CoCrGe [No. 194]
functional: r2SCAN meta-GGA
plasma frequency: 4.39 eV
rms Fermi velocity: 3.48 ×10⁵ m/s
resistivity times mean free path: 10.6 ×10⁻¹⁶ Ω m²
lowest plasma frequency: 4.09 eV
highest plasma frequency: 4.53 eV
resistivity times mean free path along best axis: 10.3 ×10⁻¹⁶ Ω m²

Pt4Ru2W [No. 12]
functional: r2SCAN meta-GGA
states at Fermi level with spin-orbit coupling: 0.96 per eV per atom
cohesive energy with spin-orbit coupling: 5.89 eV/atom

YIrAs [P-62m]
functional: r2SCAN meta-GGA
states at Fermi level with spin-orbit coupling: 0.37 per eV per atom

HfHSBr [No. 160]
functional: r2SCAN+rVV10
theoretical least direct gap with spin-orbit coupling: 2.63 eV

BiCmV2O8 [No. 119]
functional: r2SCAN meta-GGA
volume: 14.3 Å³/atom

In3Ag2IrMg3 [No. 189]
functional: r2SCAN meta-GGA
reflectance (450 nm): 66 %
reflectance (550 nm): 65 %
reflectance (633 nm): 69 %
reflectance (650 nm): 68 %

Ti8Sr5Ba3O24 [No. 123]
functional: r2SCAN meta-GGA
field gradient Vzz (Ti): -0.23 ×10²¹ V/m²
field gradient's asymmetry (Ti): 0.08
quadrupole coupling size (Ti): 1.36 MHz
highest NQR line (Ti): 0.292 MHz

SrZrGe2O7 [C2]
functional: GW (G0W0 from r2SCAN)
theoretical band gap: 6.63 eV

Fe2BiCl8 [No. 12]
functional: r2SCAN+U+rVV10
mean spins with what they induce (Fe): 4.5 μB

WRhCr2O8 [No. 65]
functional: r2SCAN+U
electrons per atom (filled shells, O 2p): 4.9
band centre from the valence band top (filled shells, O 2p): -4.24 eV

InAgScCa [No. 216]
functional: r2SCAN meta-GGA
electrons per atom (filled shells, Sc 3d): 1.7
band centre from the Fermi level (filled shells, Sc 3d): -1.35 eV
electrons per atom (filled shells, Ag 4d): 9.8
band centre from the Fermi level (filled shells, Ag 4d): -4.88 eV
electrons per atom (filled shells, In 5s): 1.4
band centre from the Fermi level (filled shells, In 5s): -5.56 eV

C3H14FInN2O6P2 [No. 2]
functional: r2SCAN+rVV10
energy of formation: -0.99 eV/atom

Ir4Ta3Ti [No. 123]
functional: r2SCAN meta-GGA
interband ε2 (0.5 eV): 78
interband ε2 (0.75 eV): 37
interband ε2 (1 eV): 16
interband ε2 (1.25 eV): 8.9
interband ε2 (1.5 eV): 9.2
interband ε2 (2 eV): 18

Ga2InRh5Y2 [No. 127]
functional: r2SCAN meta-GGA
electrons per atom (filled shells, Y 4d): 1.9
band centre from the Fermi level (filled shells, Y 4d): -2.65 eV
electrons per atom (filled shells, Rh 4d): 8.4
band centre from the Fermi level (filled shells, Rh 4d): -2.25 eV
electrons per atom (filled shells, In 5s): 1.1
band centre from the Fermi level (filled shells, In 5s): -6.06 eV

Y2MoO10Se2 [No. 2]
functional: r2SCAN meta-GGA
energy of formation: -2.31 eV/atom

Cu3PdLa2 [No. 69]
functional: r2SCAN meta-GGA
shear modulus: 14.9 GPa
Young's modulus: 42.0 GPa
Poisson ratio: 0.41
density: 7.54 g/cm³
hydrostatic bulk modulus: 74.1 GPa
universal anisotropy index: 1.0